Ti2TaNbRu2Al10 (I4/mmm) / HISS / computed E_gap 0.00 eV
C8H4As2 (P21/c), at 4 GPa / DSH / computed E_gap 1.60 eV
Rb2LiAuH6 (I4/mmm) / DFT-PBEsol / computed E_gap 2.24 eV
ordered K2Cd0.5Zn0.5Sn (Cm) / PBE0 / computed E_gap 1.02 eV
Bi2AsSeCl (I-4m2) / DFT (LDA) / computed E_gap 0.00 eV
PdCrSe4 (P2/m), spins alternating (100) planes / rev-vdW-DF2 / computed E_gap 0.00 eV
YScGa2O6 (P-3) / DFT-r2SCAN / computed E_gap 3.51 eV
Ti4FeAu3 (P4/mmm) / TM / computed E_gap 0.00 eV
Mg2HfSbO6 (R3) / AM05 / computed E_gap 0.00 eV
Ga2CrTeO8 (Cmmm), +1.2% biaxial strain in the (001) plane / DFT-PBEsol / computed E_gap 0.00 eV
Ba2MgN6Ge6O6 (R-3) / DFT-HSE06 / computed E_gap 3.95 eV
cyclohexaselenium (Se) / HSE06+D3 (remark: doubtful: two programs disagree under rev-vdW-DF2) / computed E_gap 2.42 eV; vs experiment: band gap = 1.9 eV (rhombohedral (Se6 rings))
Ba2NiF6 (P-3m1) / DFT-HSE06 / computed E_gap 6.46 eV
HfZr5GaSb2 (Amm2), -3% biaxial strain in the (001) plane, other dimensions held / vdW-DF3-opt1 / computed E_gap 0.00 eV
ordered In0.25Ga0.375Al0.375As (P3m1) / r2SCANh / computed E_gap 1.26 eV
Pt3Mn4 (R3), at 15 GPa / DFT-PBEsol (remark: not the ground state) / computed E_gap 0.00 eV
Ir2RhS8 (P-1) / vdW-DF2 / computed E_gap 0.00 eV
Mn7Sn (Fm-3m) / TM / computed E_gap 0.00 eV
C16H11ClO (P1) / TM / computed E_gap 2.28 eV
Mn2NiZnC (P4/mmm) / vdW-DF2 / computed E_gap 0.00 eV
BeCd3S4 (P-43m) / DFT-HSE06 / computed E_gap 2.78 eV
Sc3S2 (R-3m), -4.5% biaxial strain in the (10-10) plane, other dimensions held / DFT-r2SCAN / computed E_gap 0.00 eV
SrAu2 (P6/mmm), on the lattice of BaAu2 / DFT-r2SCAN / computed E_gap 0.00 eV
Ta2PtNiCu2Al2 (P-4m2) / DFT-HSE06 / computed E_gap 0.00 eV
CH3SiNO (Pnma), at 6 GPa / DD-r2SCANH / computed E_gap 8.32 eV
La2Cu6In (P-3m1), on the lattice of La2Cu6Al / DFT-r2SCAN / computed E_gap 0.00 eV
Li2CdTe2 (P21/m) / DFT-r2SCAN / computed E_gap 0.82 eV
OsO3 (P6/mmm) / DFT-r2SCAN / computed E_gap 0.00 eV
ordered Rb0.5Li1.5S (C2/m), +2.25% biaxial strain in the (100) plane, other dimensions held / DFT (LDA) / computed E_gap 3.07 eV
Cd2HgO3 (C2/m), on the lattice of Mg2HgO3 / DFT-HSE06 / computed E_gap 0.00 eV
In2NSb (P3m1) / HLE17 / computed E_gap 0.00 eV
beta-O (R-3m) / r2SCAN+D3(BJ)+SOC / computed E_gap 2.46 eV